First-principles data

Calculations on CdSiN<sub>2</sub> (R-3m) (lattice parameters set to CdCN<sub>2</sub> values) with r²SCAN yield a density of electronic states g(E) within roughly 0.2 eV on either side of the Fermi level of 0.142 states/eV per atom. Experimentally, ZnCu2SiS4 (wurtz-stannite, Pmn21) has a smallest direct gap of 3.32 eV (300 K). With HISS, we obtain for stannite ZnCu<sub>2</sub>SiS<sub>4</sub> a calculated direct band gap of 3.122 eV. Calculations on Cu2ThSb2 (P-3m1) with r²SCAN yield an average volume per atom of 23.6 Å³/atom. With HSE06, we obtain for KRbCsAt<sub>3</sub> (C2/m) a calculated band gap of 3.89 eV. Calculations on HfYP<sub>2</sub> (C2/m) with r²SCAN yield a density of electronic states g(E) within roughly 0.4 eV on either side of the Fermi level of 0.332 states/eV per atom. Calculations on AgCa<sub>2</sub>LiF<sub>6</sub> (R3) with AM05 yield an average volume per atom of 14.3 Å³/atom. Calculations on GdZn2Al2 (I4/mmm) with PET-OMat-S (machine-learned potential) yield an elastic stiffness constant C<sub>44</sub> of 62.38 GPa, a Poisson's ratio (Voigt–Reuss–Hill average) of 0.233, a longitudinal wave speed c<sub>L</sub> in a polycrystal of 4.854 km/s, a speed of sound (shear waves, polycrystal) of 2.864 km/s and a Debye temperature from elastic constants of 355.3 K. Calculations on In<sub>4</sub>YSr (I-4m2) with r²SCAN+SOC yield an average volume per atom of 29.5 Å³/atom. With HSEsol, we obtain for Sr2GeO4 (I4/mmm) a calculated band gap of 4.44 eV. Calculations on TlBr<sub>2</sub>I (P6<sub>3</sub>/mmc) with LDA yield a formation energy per atom of -0.72 eV/atom. Calculations on Zn<sub>2</sub>Pt<sub>2</sub>LaCa (P-3m1) (lattice parameters set to SrLaPt<sub>2</sub>Zn<sub>2</sub> values) with MACE-MPA-0 (machine-learned potential) yield a wavenumber of the lowest-lying optical phonon at the Brillouin zone centre (negative if imaginary) of 48.98 cm⁻¹. With r²SCAN, we obtain for AgScTe<sub>2</sub> (R3m) an average volume per atom of 29.2 Å³/atom. Calculations on AlGa<sub>2</sub>Cu<sub>2</sub> (P-3m1) with PET-OMat-S (machine-learned potential) yield a formation energy per atom of -0.09 eV/atom. Calculations on Sc4ZrTiIn6 (I4/mmm) with HSE06 yield a magnetic moment of 0.27 μB/atom. Calculations on AlMn<sub>2</sub>Ge (I4mm) with r²SCAN (remark: doubtful: the cells may be in different spin or electronic states, so their differences needn't come from the stated change; without LO-TO splitting) yield a maximum zone-center phonon frequency (no LO-TO splitting) of 439 cm⁻¹. Calculations on Cd6HfO8 (Fm-3m) with SevenNet-0 (machine-learned potential) yield an average volume per atom of 14.3 Å³/atom.